{"formula": "w-AlN", "case": "pair made of interstitial H and a Li-for-Al substitution, charge -1, C3v symmetry", "xc": "HSE06 at r2SCAN's lattice", "d(H–N) at the defect [Å]": 1.011, "H···N distance from the defect H atom to the nearest acceptor it points toward [Å]": 2.567, "d(Li–H) at the defect [Å]": 1.757}
{"formula": "gaseous SbH2(SMe)", "case": "name: dihydrido(methanethiolato)antimony", "xc": "G0W0@ωB97X-D3(BJ)//ωB97X-D3(BJ)", "ionization energy of occupied level 1, counted from the highest, degenerate levels grouped [eV]": 9.1}
{"formula": "amorphous In-Zn mixed oxide with a molar In-to-Zn ratio of 1:2", "case": "O atom (bonded to 1 In and 3 Zn at 1.94 to 2.24 Å), defect-free, quenched sample 6", "xc": "r2SCAN", "remark": "such values missed their lab check; a learned potential made the glass", "oxygen-17 quadrupolar coupling C_Q [MHz]": 3.82, "asymmetry ηQ of the quadrupole coupling tensor": 0.50}
{"formula": "A-type La2O3", "case": "pair made of a Sr-for-La substitution and a N-for-O substitution, charge +3, spin 1/2, on the O site with 4 La at a mean 2.39 Å, about C1 symmetry, nucleus: Sr with 7 O at 2.42 to 2.86 Å and 1 N at 2.66 Å, part of the defect, 2.66 Å from the atom with the most spin", "xc": "PBEsol on HSE06 geometries", "remark": "the isotropic part lacks core polarization", "isotropic HFC of ⁸⁷Sr [MHz]": -5.27, "dipolar hyperfine coupling constant T of ⁸⁷Sr (A∥ = a_iso + 2T) [MHz]": -0.55}